carborundum (space group F-43m), diffusion of interstitial aluminum, 3C, q = +3 by HSE06 hybrid DFT → 3D migration energy barrier E<sub>m</sub> 3.09 eV